First-principles data

* Co2GeSi (P21), -1.2% uniaxial strain along [001]: r²SCAN strain energy per atom 1.338 meV/atom, longitudinal stress in uniaxial tension (+) or compression (−) -3.207 GPa
* Hf3 N8 Si3 (R3, no. 146), +0.75% uniaxial strain along [0001]: PBE strain energy per atom 0.648 meV/atom, longitudinal stress in uniaxial tension (+) or compression (−) 2.419 GPa
* Co2 Ga1 Li1 O4 (C2/m, no. 12), +1% biaxial strain in the (001) plane: r²SCAN strain energy per atom 1.711 meV/atom, average in-plane normal stress (+ tensile, − compressive) 2.658 GPa
* Ca1 Co4 Si4 Zr1 (C2/m, no. 12), -1.5% uniaxial strain along [010]: PBEsol strain energy per atom 2.140 meV/atom, longitudinal stress in uniaxial tension (+) or compression (−) -3.093 GPa
* Ge1 O8 Si3 (C2, no. 5), +1.6% biaxial strain in the (001) plane: rigid-ion Morse (force field) strain energy per atom 0.799 meV/atom, average in-plane normal stress (+ tensile, − compressive) 0.483 GPa
* Ba1 Hf2 O6 Sn1 (Amm2, no. 38), +1.5% uniaxial strain along [100]: MACE-MPA-0+D3(BJ) (machine-learned potential) strain energy per atom 2.512 meV/atom, longitudinal stress in uniaxial tension (+) or compression (−) 3.649 GPa
* Ga1 Te1, nanosheet, +1.5% uniaxial strain in its plane, at right angles to a shortest lattice vector: SevenNet-l3i5 (machine-learned potential) strain energy per atom 1.040 meV/atom, σ2D (uniaxial, tensile positive) 0.605 N/m
* TiMo2Ni9 (R3m), -1% uniaxial strain along [0001]: PET-OMat-S (machine-learned potential) strain energy per atom 0.998 meV/atom, longitudinal stress in uniaxial tension (+) or compression (−) -2.690 GPa
* HfPtSi (Pnma), +2.4% biaxial strain in the (001) plane: PBEsol strain energy per atom 19.68 meV/atom, average in-plane normal stress (+ tensile, − compressive) 8.040 GPa
* As1 In2 P1 (P-4m2, no. 115), +4.5% uniaxial strain along [001]: PBEsol strain energy per atom 8.838 meV/atom, longitudinal stress in uniaxial tension (+) or compression (−) 2.497 GPa
* As1 Ga1 In1 P1 (P-4m2, no. 115), -3.6% biaxial strain in the (110) plane: PET-OMat-S (machine-learned potential) strain energy per atom 20.08 meV/atom, average in-plane normal stress (+ tensile, − compressive) -3.731 GPa
* O12 Si3 Sn2 Ti1 (P2, no. 3), +1% biaxial strain in the (100) plane: PBEsol strain energy per atom 0.454 meV/atom, average in-plane normal stress (+ tensile, − compressive) 0.470 GPa
* Lu1 O8 Sc1 Ta2 (Cm, no. 8), -3% uniaxial strain along [100]: PET-MAD-S 1.6 (machine-learned potential) strain energy per atom 7.841 meV/atom, longitudinal stress in uniaxial tension (+) or compression (−) -5.880 GPa
* Al1 Ga5 N4 P2 (P3m1, no. 156), -4.5% biaxial strain in the (0001) plane, other dimensions held: PET-MAD-S 1.6 (machine-learned potential) strain energy per atom 58.76 meV/atom, average in-plane normal stress (+ tensile, − compressive) -16.65 GPa
* LiSbTe2 (P-3m1), -2% uniaxial strain along [0001]: vdW-DF-cx strain energy per atom 1.552 meV/atom, longitudinal stress in uniaxial tension (+) or compression (−) -0.867 GPa
* C6 Si5 Sn1 (P3m1, no. 156), -4.5% uniaxial strain along [0001]: r2SCAN+D3(BJ)-ATM strain energy per atom 38.65 meV/atom, longitudinal stress in uniaxial tension (+) or compression (−) -24.97 GPa
* S7 Se1 Sn4 (P3m1, no. 156), -1.2% biaxial strain in the (0001) plane: PET-MAD-S 1.6+D3(BJ) (machine-learned potential) strain energy per atom 3.435 meV/atom, average in-plane normal stress (+ tensile, − compressive) -2.006 GPa
* Ba3FeN3 (P63/m), -4.5% biaxial strain in the (0001) plane: MACE-MPA-0 (machine-learned potential) strain energy per atom 27.58 meV/atom, average in-plane normal stress (+ tensile, − compressive) -4.844 GPa
* alpha-quartz SiO2, +1% uniaxial strain along [0001]: PBE strain energy per atom 0.400 meV/atom, longitudinal stress in uniaxial tension (+) or compression (−) 1.013 GPa
* Au1 C2 N2 Na1 (R-3, no. 148), -1% biaxial strain in the (0001) plane: SevenNet-l3i5 (machine-learned potential) strain energy per atom 0.281 meV/atom, average in-plane normal stress (+ tensile, − compressive) -0.250 GPa
* O6 Sn1 Sr2 Zr1 (I4/m, no. 87), +1.6% uniaxial strain along [001]: MACE-MPA-0 (machine-learned potential) strain energy per atom 2.682 meV/atom, longitudinal stress in uniaxial tension (+) or compression (−) 3.749 GPa
* Au2 Eu1 Sn1 (Fm-3m, no. 225), +2.4% biaxial strain in the (110) plane, other dimensions held: MACE-MPA-0 (machine-learned potential) strain energy per atom 9.842 meV/atom, average in-plane normal stress (+ tensile, − compressive) 2.620 GPa
* Li2 Nb1 O6 Ta1 (R3, no. 146), +1% biaxial strain in the (0001) plane: PBE strain energy per atom 1.211 meV/atom, average in-plane normal stress (+ tensile, − compressive) 2.100 GPa
* GaAl2PAs2 (P3m1), -1% uniaxial strain along [0001]: PBE strain energy per atom 0.922 meV/atom, longitudinal stress in uniaxial tension (+) or compression (−) -1.292 GPa